rhombohedral La₃SbTe₃ [R3c, no. 161]
functional: r²SCAN+rVV10
D_calc: 6.75 g/cm³
energy relative to competing phases: -16 meV/atom
cohesive energy per atom: 5.06 eV/atom

monoclinic LaYIrO₅ [P2₁, no. 4]
functional: r²SCAN+rVV10
cell volume per atom: 12 Å3/atom